Simulation summary

LAK on r2SCAN geometries run on amorphous InGaZnO4 (cooled at 270 K/ps), Ga atom (bonded to 4 O; to 5 O without the defect; 2.31 Å from the defect) at an O vacancy holding one H (charge -1; as H on metal; the missing O was bonded to 1 In, 1 Ga and 1 Zn; nearest metals Zn at 1.6 Å, In at 2.0 Å, Ga at 2.5 Å, Zn at 3.1 Å and Zn at 3.5 Å) (remark: such values missed their lab check; a learned potential made the glass; it may ionize in a larger cell; metals trap two of the electrons, and in HSE06 such forms are almost never as stable as charge +1; includes a lasting rearrangement of the glass) finished: quadrupole coupling C_Q of ⁷¹Ga = 25.9 MHz